rhombohedral GeSe | PET-OMat-S (machine-learned potential) (remark: doubtful: it includes the strain energy of another functional's geometry) | formation energy -0.23 eV per atom; vs lab value: GeSe (Pnma): formation enthalpy = -50.3 kJ/mol (298.15 K, fluorine combustion calorimetry)
ordered Sc2Se1.5Te1.5 (space group No. 8) | DFT-LDA | density of states at the Fermi level 0.155 states/eV per atom
NbWCr2N2 (space group P4/nmm), P4/nmm order with 50% unlike pairs | PET-OMat-S (machine-learned potential) | volume 11.0 Å³ per atom
CoFe (space group R-3m) | WC | magnetic moment 1.95 μB per atom; vs lab value: CoFe (CuZn type, Pm-3m): saturation moment per atom = 2.35 μB (0 K, ordered state)
Li2BiPO6 (space group No. 83), at 6 GPa | DFT (PBE) | lattice constant a 5.106 Å | lattice constant c 3.982 Å | density 5.596 g/cm³ | mean distance to the nearest neighbour 1.891 Å | mean distance from the P site to its 6 nearest neighbours 1.767 Å
ordered Zr0.25Ti0.75O2 (space group No. 21), +1.5% strain applied along the [001] axis | GFN1-xTB (tight binding) (remark: doubtful) | hole mass (harmonic mean over directions) 3.039 m_e
GaAlN2 (space group P3m1), -0.5% biaxial strain in the (0001) plane | GW (G₀W₀@PBEsol) | calculated band gap 4.33 eV
Ta2Nb4AsP5 (space group No. 44), -0.75% isotropic strain within the (001) plane | DFT (PBEsol) | calculated band gap 0.00 eV
Ti2NbCo4Al5 (space group No. 6), -2.25% isotropic strain within the (100) plane | DFT (PBEsol) | density of states within about 0.4 eV of the Fermi level 0.765 states/eV per atom | energy relative to the unstrained cell 11.80 meV/atom | mean in-plane stress, positive in tension -6.510 GPa
LiInOTe (space group No. 25) | PBEsol+D3 | calculated band gap 0.00 eV
Ag2As2SnS6 (space group No. 147) | rev-vdW-DF2 (remark: doubtful: it relaxed to a cell whose proportions differ from the given one's by over 8%) | elastic constant C11 102.1 GPa | elastic constant C12 42.74 GPa | elastic constant C13 17.16 GPa | elastic constant C33 6.60 GPa | elastic constant C44 -1.45 GPa
ordered NiSi0.25Ge0.75 (space group No. 11), -0.8% isotropic strain within the (010) plane | PET-OMat-S (machine-learned potential) | energy relative to the unstrained cell 0.392 meV/atom | mean in-plane stress, positive in tension -0.616 GPa